Calculated properties

At the LDA level, Ni$_5$Pt$_2$(101) (I4/mmm) (7.9 Å thick film) shows a DOS within ~0.2 eV of E$_F$ of 1.909 states/eV per atom, a spin polarization around the Fermi energy of -65.70 % and a largest local spin magnetic moment μ$_{spin}$ of 0.801 μB.